Computed values

Ti3Nb2N5 (R-3m)
functional: r2SCAN+rVV10
remark: doubtful: it includes the strain energy of another functional's geometry
E_f: -1.66 eV/atom